Calculated properties

compound; space group; theory; ΔH_mix relative to ScMnPb (P4/nmm) and ScMnSi (P4/nmm) [meV atom⁻¹]; Poisson's ratio (Voigt–Reuss–Hill average); polycrystalline P-wave velocity [km/s]; shear sound speed (polycrystalline) [km/s]; θD from elastic constants [K]
Sc4Mn4PbSi3; I4mm; DFT-PBEsol; 47.83; 0.285; 5.751; 3.154; 410.8